First-principles data

HSE06 hybrid DFT run on tetragonal NaLiCdSnTe4 [I-4, #82] (remark: doubtful: the cell and its end members may not have kept one structure) finished: energy of mixing from Na2CdSnTe4 and Li2CdSnTe4 in the I-4 structure = -1.323 meV/atom